First-principles data

In-Ga-Zn oxide (amorphous, 3:1:1 metal atomic ratio), Zn atom (bonded to 3 O; to 4 O without the defect; 3.51 Å from the defect) at an O vacancy holding two H (charge +2; as one H on metal and a hydroxyl; the missing O was bonded to 1 In and 3 Zn; nearest metals In at 2.0 Å, Zn at 2.1 Å, Zn at 2.3 Å, Zn at 2.8 Å and Zn at 3.1 Å) by r2SCAN meta-GGA (remark: not checked against measurements; a learned potential made the glass; without the cell's charged background, about 0.2 eV higher per unit of positive charge; with the core hole its sign may differ) -> initial-state chemical shift of the Zn 1s binding energy from its mean in the defect-free film 0.54 eV, defect-induced initial-state shift in the Zn 1s binding energy of the same atom 0.64 eV
amorphous InGaZnO4 (cooled at 270 K/ps), Zn atom (bonded to 5 O; to 4 O without the defect; 3.99 Å from the defect) at interstitial H (charge -1; as H on metal; nearest metals Zn at 1.6 Å, In at 1.8 Å, Zn at 3.0 Å, Ga at 3.2 Å and In at 3.3 Å) by r2SCAN meta-GGA (remark: not checked against measurements; a learned potential made the glass; usually not the lowest form at this charge; includes a lasting rearrangement of the glass; without the cell's charged background, about 0.2 eV higher per unit of positive charge; with the core hole its sign may differ) -> initial-state chemical shift of the Zn 1s binding energy from its mean in the defect-free film -0.74 eV, defect-induced initial-state shift in the Zn 1s binding energy of the same atom -0.56 eV
amorphous indium-zinc oxide (1:3 In:Zn), Zn atom (bonded to 4 O; 2.52 Å from the defect) at an O vacancy holding one H (charge +1; as H on metal; the missing O was bonded to 4 Zn; nearest metals Zn at 1.7 Å, Zn at 2.0 Å, Zn at 2.4 Å, Zn at 2.6 Å and Zn at 3.4 Å) by r2SCAN meta-GGA (remark: not checked against measurements; a learned potential made the glass; includes a lasting rearrangement of the glass; without the cell's charged background, about 0.2 eV higher per unit of positive charge; with the core hole its sign may differ) -> initial-state chemical shift of the Zn 1s binding energy from its mean in the defect-free film 0.49 eV, defect-induced initial-state shift in the Zn 1s binding energy of the same atom 0.57 eV
In-Ga-Zn oxide (amorphous, 1:3:6 metal atomic ratio), Zn atom (bonded to 4 O; 2.52 Å from the defect) at interstitial H (charge +1; as a hydroxyl; nearest metals Zn at 2.5 Å, In at 2.5 Å, Zn at 2.8 Å, In at 2.8 Å and Zn at 2.8 Å) by r2SCAN meta-GGA (remark: not checked against measurements; a learned potential made the glass; without the cell's charged background, about 0.2 eV higher per unit of positive charge; with the core hole its sign may differ) -> initial-state chemical shift of the Zn 1s binding energy from its mean in the defect-free film 0.18 eV, defect-induced initial-state shift in the Zn 1s binding energy of the same atom 0.16 eV
In-Ga-Zn oxide (amorphous, 5:1:6 metal atomic ratio), Zn atom (bonded to 4 O; 3.78 Å from the defect) at an O vacancy (charge +2; the missing O was bonded to 1 In and 3 Zn; nearest metals Zn at 1.8 Å, Zn at 2.4 Å, Zn at 2.5 Å, Zn at 2.9 Å and In at 3.2 Å) by r2SCAN meta-GGA (remark: not checked against measurements; a learned potential made the glass; without the cell's charged background, about 0.2 eV higher per unit of positive charge; with the core hole its sign may differ) -> initial-state chemical shift of the Zn 1s binding energy from its mean in the defect-free film -0.23 eV, defect-induced initial-state shift in the Zn 1s binding energy of the same atom -0.31 eV
amorphous In-Ga-Zn oxide (In:Ga:Zn = 4:2:3), Zn atom (bonded to 5 O; to 4 O without the defect; 3.87 Å from the defect) at interstitial H (charge -1; as H on metal; nearest metals In at 1.8 Å, Ga at 2.3 Å, Ga at 2.7 Å, Zn at 2.8 Å and Zn at 3.0 Å) by r2SCAN meta-GGA (remark: not checked against measurements; a learned potential made the glass; usually not the lowest form at this charge; without the cell's charged background, about 0.2 eV higher per unit of positive charge; with the core hole its sign may differ) -> initial-state chemical shift of the Zn 1s binding energy from its mean in the defect-free film -0.39 eV, defect-induced initial-state shift in the Zn 1s binding energy of the same atom -0.75 eV
amorphous In-Ga-Zn oxide (In:Ga:Zn = 2:3:1), Zn atom (bonded to 4 O; 2.28 Å from the defect) at interstitial H (charge -1; as H on metal; nearest metals Zn at 1.6 Å, Ga at 1.9 Å, Zn at 2.3 Å, Ga at 2.8 Å and Ga at 3.0 Å) by r2SCAN meta-GGA (remark: not checked against measurements; a learned potential made the glass; usually not the lowest form at this charge; without the cell's charged background, about 0.2 eV higher per unit of positive charge; with the core hole its sign may differ) -> initial-state chemical shift of the Zn 1s binding energy from its mean in the defect-free film -0.09 eV, defect-induced initial-state shift in the Zn 1s binding energy of the same atom -0.03 eV
In-Ga-Zn oxide (amorphous, 1:2:1 metal atomic ratio), Zn atom (bonded to 4 O; 2.83 Å from the defect) at interstitial H (charge -1; as H on metal; nearest metals Zn at 1.8 Å, In at 1.9 Å, Zn at 2.8 Å, Ga at 3.0 Å and Zn at 3.2 Å) by r2SCAN meta-GGA (remark: not checked against measurements; a learned potential made the glass; usually not the lowest form at this charge; includes a lasting rearrangement of the glass; without the cell's charged background, about 0.2 eV higher per unit of positive charge; with the core hole its sign may differ) -> initial-state chemical shift of the Zn 1s binding energy from its mean in the defect-free film -0.32 eV, defect-induced initial-state shift in the Zn 1s binding energy of the same atom 0.11 eV
amorphous indium-zinc oxide (1:2 In:Zn), Zn atom (bonded to 4 O; 3.77 Å from the defect) at interstitial H (charge -1; as H on metal; nearest metals Zn at 1.6 Å, In at 2.3 Å, In at 2.5 Å, Zn at 2.8 Å and In at 3.1 Å) by r2SCAN meta-GGA (remark: not checked against measurements; a learned potential made the glass; the structure isn't a minimum in HSE06; usually not the lowest form at this charge; includes a lasting rearrangement of the glass; without the cell's charged background, about 0.2 eV higher per unit of positive charge; with the core hole its sign may differ) -> initial-state chemical shift of the Zn 1s binding energy from its mean in the defect-free film 0.15 eV, defect-induced initial-state shift in the Zn 1s binding energy of the same atom 0.07 eV
In-Ga-Zn oxide (amorphous, 1:1:2 metal atomic ratio), Zn atom (bonded to 4 O; 3.77 Å from the defect) at interstitial H (charge -1; as H on metal; nearest metals Zn at 1.7 Å, In at 1.9 Å, Zn at 3.2 Å, Ga at 3.3 Å and Ga at 3.3 Å) by r2SCAN meta-GGA (remark: not checked against measurements; a learned potential made the glass; usually not the lowest form at this charge; without the cell's charged background, about 0.2 eV higher per unit of positive charge; with the core hole its sign may differ) -> initial-state chemical shift of the Zn 1s binding energy from its mean in the defect-free film -0.35 eV, defect-induced initial-state shift in the Zn 1s binding energy of the same atom 0.02 eV
amorphous In-Zn oxide (In:Zn = 1:1), Zn atom (bonded to 4 O; 3.52 Å from the defect) at an O vacancy holding one H (charge -1; as H on metal; the missing O was bonded to 3 In and 1 Zn; nearest metals In at 1.7 Å, In at 2.3 Å, In at 2.5 Å, In at 2.5 Å and Zn at 3.5 Å) by r2SCAN meta-GGA (remark: not checked against measurements; a learned potential made the glass; it may ionize in a larger cell; metals trap two of the electrons, and in HSE06 such forms are almost never as stable as charge +1; without the cell's charged background, about 0.2 eV higher per unit of positive charge; with the core hole its sign may differ) -> initial-state chemical shift of the Zn 1s binding energy from its mean in the defect-free film 0.05 eV, defect-induced initial-state shift in the Zn 1s binding energy of the same atom 0.08 eV
amorphous gallium-zinc oxide (1:5 Ga:Zn), Zn atom (bonded to 4 O; 3.62 Å from the defect) at interstitial H (charge -1; as H on metal; nearest metals Zn at 1.6 Å, Zn at 1.8 Å, Zn at 2.6 Å, Ga at 2.9 Å and Zn at 3.2 Å) by r2SCAN meta-GGA (remark: not checked against measurements; a learned potential made the glass; usually not the lowest form at this charge; without the cell's charged background, about 0.2 eV higher per unit of positive charge; with the core hole its sign may differ) -> initial-state chemical shift of the Zn 1s binding energy from its mean in the defect-free film -0.19 eV, defect-induced initial-state shift in the Zn 1s binding energy of the same atom -0.15 eV
In-Ga-Zn oxide (amorphous, 1:1:4 metal atomic ratio), Zn atom (bonded to 4 O; 3.37 Å from the defect) at an O vacancy (charge +2; the missing O was bonded to 1 Ga and 3 Zn; nearest metals Zn at 2.2 Å, Zn at 2.4 Å, Ga at 2.4 Å, Zn at 2.6 Å and Ga at 3.1 Å) by r2SCAN meta-GGA (remark: not checked against measurements; a learned potential made the glass; without the cell's charged background, about 0.2 eV higher per unit of positive charge; with the core hole its sign may differ) -> initial-state chemical shift of the Zn 1s binding energy from its mean in the defect-free film 0.08 eV, defect-induced initial-state shift in the Zn 1s binding energy of the same atom 0.01 eV
In-Ga-Zn oxide (amorphous, 2:1:2 metal atomic ratio), Zn atom (bonded to 4 O; 3.49 Å from the defect) at an O vacancy holding one H (charge +1; as H on metal; the missing O was bonded to 2 In and 2 Zn; nearest metals Zn at 1.8 Å, Zn at 1.9 Å, In at 2.2 Å, In at 2.6 Å and Ga at 3.4 Å) by r2SCAN meta-GGA (remark: not checked against measurements; a learned potential made the glass; without the cell's charged background, about 0.2 eV higher per unit of positive charge; with the core hole its sign may differ) -> initial-state chemical shift of the Zn 1s binding energy from its mean in the defect-free film -0.16 eV, defect-induced initial-state shift in the Zn 1s binding energy of the same atom -0.01 eV
amorphous indium-zinc oxide (1:5 In:Zn), Zn atom (bonded to 5 O; 3.23 Å from the defect) at interstitial H (charge +1; as a hydroxyl; nearest metals Zn at 2.4 Å, Zn at 2.4 Å, Zn at 2.4 Å, Zn at 2.5 Å and Zn at 2.5 Å) by r2SCAN meta-GGA (remark: not checked against measurements; a learned potential made the glass; without the cell's charged background, about 0.2 eV higher per unit of positive charge; with the core hole its sign may differ) -> initial-state chemical shift of the Zn 1s binding energy from its mean in the defect-free film -0.43 eV, defect-induced initial-state shift in the Zn 1s binding energy of the same atom -0.14 eV
amorphous Ga-Zn oxide (Ga:Zn = 5:1), Zn atom (bonded to 5 O; to 4 O without the defect; 3.13 Å from the defect) at interstitial H (charge -1; as H on metal; nearest metals Zn at 1.7 Å, Ga at 1.7 Å, Zn at 3.1 Å, Ga at 3.2 Å and Zn at 3.2 Å) by r2SCAN meta-GGA (remark: not checked against measurements; a learned potential made the glass; usually not the lowest form at this charge; includes a lasting rearrangement of the glass; without the cell's charged background, about 0.2 eV higher per unit of positive charge; with the core hole its sign may differ) -> initial-state chemical shift of the Zn 1s binding energy from its mean in the defect-free film -0.45 eV, defect-induced initial-state shift in the Zn 1s binding energy of the same atom -0.56 eV
In-Ga-Zn oxide (amorphous, 1:3:2 metal atomic ratio), Zn atom (neighbours O at 1.94, 1.94, 1.98 and 2.07 Å; nearest metal Ga at 2.97 Å; 2.38 Å from the defect) at interstitial H (charge +1; as a hydroxyl; nearest metals Zn at 2.4 Å, Zn at 2.5 Å, In at 2.6 Å, Zn at 2.7 Å and Zn at 3.0 Å) by r2SCAN meta-GGA (remark: not checked against measurements; a learned potential made the glass; without the cell's charged background, about 0.2 eV higher per unit of positive charge; with the core hole its sign may differ) -> initial-state chemical shift of the Zn 1s binding energy from its mean in the defect-free film 0.18 eV, defect-induced initial-state shift in the Zn 1s binding energy of the same atom 0.38 eV
amorphous In-Ga-Zn oxide (In:Ga:Zn = 2:1:3), Zn atom (bonded to 4 O; 3.08 Å from the defect) at an O vacancy (charge +2; the missing O was bonded to 1 In, 1 Ga and 2 Zn; nearest metals Zn at 1.8 Å, In at 2.1 Å, Zn at 2.5 Å, Ga at 2.7 Å and Zn at 3.1 Å) by r2SCAN meta-GGA (remark: not checked against measurements; a learned potential made the glass; includes a lasting rearrangement of the glass; without the cell's charged background, about 0.2 eV higher per unit of positive charge; with the core hole its sign may differ) -> initial-state chemical shift of the Zn 1s binding energy from its mean in the defect-free film 0.53 eV, defect-induced initial-state shift in the Zn 1s binding energy of the same atom 0.33 eV
In-Ga-Zn oxide (amorphous, 2:1:1 metal atomic ratio), Zn atom (bonded to 4 O; 3.10 Å from the defect) at interstitial H (charge -1; as H on metal; nearest metals In at 1.8 Å, Zn at 2.0 Å, In at 2.8 Å, In at 2.9 Å and Ga at 2.9 Å) by r2SCAN meta-GGA (remark: not checked against measurements; a learned potential made the glass; usually not the lowest form at this charge; without the cell's charged background, about 0.2 eV higher per unit of positive charge; with the core hole its sign may differ) -> initial-state chemical shift of the Zn 1s binding energy from its mean in the defect-free film -0.40 eV, defect-induced initial-state shift in the Zn 1s binding energy of the same atom -0.02 eV